Simulation summary

compound  space group  method  result  expt.
α-ZrNCl  Pmmn  r2SCAN+rVV10, averaged at 300 K  average hole effective mass 0.76 m0  -
ScOI  R-3m  r2SCAN, averaged at 300 K  average hole effective mass 0.66 m0  -
Ag2Hg9Sb4I8  P-4  r2SCAN, averaged at 300 K  average hole effective mass 2.22 m0  -
rutile-type ZrO2  P42/mnm  r2SCAN, averaged at 300 K  average hole effective mass 1.95 m0  -
Rb2RhInH6  Fm-3m  r2SCAN, averaged at 300 K  average hole effective mass 0.15 m0  -
Rb2MnBr4  I4/mmm  r2SCAN+U+rVV10, averaged at 300 K  average hole effective mass 3.08 m0  -
BaCd2P2  P-3m1  r2SCAN+rVV10, averaged at 300 K  average hole effective mass 0.41 m0  -
NaSiP  R3m  PBE, averaged at 300 K  average hole effective mass 0.50 m0  -
Cd2GeO4  I4/mmm  a calculation of effective masses (r2SCAN on HSE06's structure, without spin-orbit coupling)  average hole effective mass 3.04 m0; DOS effective mass of electrons mde 0.20 m0; minimum directional electron effective mass 0.20 m0; largest principal value of the conduction-band effective mass tensor 0.21 m0; energy separation to the next conduction band at the CBM 3.18 eV; hole DOS mass 14.52 m0  Cd2GeO4 (amorphous): electron mass = 0.33 m_e
CdZnO2  I-42d  a calculation of effective masses (r2SCAN on HSE06's structure, without spin-orbit coupling)  average hole effective mass 1.62 m0; DOS effective mass of electrons mde 0.10 m0; minimum directional electron effective mass 0.11 m0; largest principal value of the conduction-band effective mass tensor 0.11 m0; energy separation to the next conduction band at the CBM 5.00 eV; hole DOS mass 2.43 m0  -
GaGeP  P3m1  r2SCAN, averaged at 300 K  average hole effective mass 0.46 m0  -
demicheleite-(Cl) (BiSCl)  -  r2SCAN+rVV10, averaged at 300 K  average hole effective mass 0.94 m0  -
NaFeO2  Fd-3m  r2SCAN+U, averaged at 300 K  average hole effective mass 2.68 m0  -
Rb2SnBr4  Cmce  r2SCAN+rVV10, averaged at 300 K  average hole effective mass 0.24 m0  -
InSnSeCl  Pmn2_1  r2SCAN, averaged at 300 K  average hole effective mass 0.23 m0  -
MgMn2Bi2  P-3m1  r2SCAN, averaged at 300 K  average hole effective mass 0.48 m0  -